Calculated properties

Formula & Symmetry & Method & Best other order less best altermagnet [meV per magnetic atom] \\
\hline
tetragonal CrSrO$_3$ & P4/mbm & r2SCAN+U & -22 \\